formula; space group; case; method; remark; result
Ca6PBiCl6; P4/mmm; -; GGA-PBEsol; without LO-TO splitting; highest zone-center phonon frequency 330 cm-1
CuGaAl; F-43m; -; GGA-PBEsol; -; bulk modulus 101 GPa
ScInGa2O6; P-3m1; +1.5% shear strain between [0001] and [1-100]; LDA; -; mean electron effective mass 0.28 m_e
TlAuNP; R3m; at 3 GPa; GGA-PBEsol; -; "density of states at the Fermi level 0.570 states/eV per atom; mean Fermi velocity 5.678 10⁵ m/s"
Nb3TiO8; P2/m; -0.75% uniaxial strain along [001]; GGA-PBEsol; -; "lattice constant a 4.845 Å; lattice constant b 2.923 Å; lattice constant c 9.562 Å; density 5.574 g/cm³; mean distance to the nearest neighbour 1.990 Å; shortest distance from Nb to its first shell of neighbours 2.005 Å"
GeTe; -; nanosheet, -1% biaxial strain in its plane; PET-MAD-S 1.6 (machine-learned potential); -; lowest optical phonon at the zone centre (negative if imaginary) 59.87 cm⁻¹
PbSrFeBiO6; F-43m; at 9 GPa; GGA-PBEsol; not the ground state; "density of states within about 0.2 eV of the Fermi level 0.343 states/eV per atom; spin polarisation near the Fermi level -80.74 %; largest spin moment on one atom 2.306 μB"
CaAl2HfO6; R32; -; r²SCAN; -; hole mass (harmonic mean over directions) 0.960 m_e
KLaHf2O6; Amm2; at 8 GPa; HSE06@PBE; -; calculated band gap 5.34 eV
WMo2Si6; C222; +1% biaxial strain in the (010) plane; rSCAN; doubtful: the gap is so narrow that the bands may be crossed or inverted; calculated smallest direct gap 0.667 eV
Ni5Hg4Ga; P4/m; -; r²SCAN; -; formation energy 0.10 eV/atom
WTi2SnS8; C2/m; +2% uniaxial strain along [001]; GGA-PBE; -; volume 21.6 Å³/atom